Calculated properties

reaction Ru(chd)(CO)3* → Ru(chd)(CO)2* + CO* on Ru(10-15) precovered with 5.9 CO per nm², 1.69 nm² cell, chd: 1,3-cyclohexadiene
functional: r2SCAN+rVV10//rev-vdW-DF2
remark: the same calculation in rev-vdW-DF2 missed its lab check on clean surfaces' barriers; any barrier to entering the layer is left out
TS energy vs. gas-phase reactant: -4.29 eV

the reaction Mo((CH3)3CN)2(N(CH3)2)2* → Mo((CH3)3CN)2(CH3NCH2)(N(CH3)2)* + H* on Mo(321) precovered with 5.4 CH3 per nm², 1.67 nm² cell
functional: optB88-vdW//rev-vdW-DF2
remark: the same calculation in rev-vdW-DF2 missed its lab check on clean surfaces' barriers; the barrier may be far too high, as the path may not begin at the reactant's lowest pose; the layer rearranges into a higher form than its reference, and a lower one may exist; the search may have missed a lower arrangement of the layer
TS energy vs. gas-phase reactant: -0.44 eV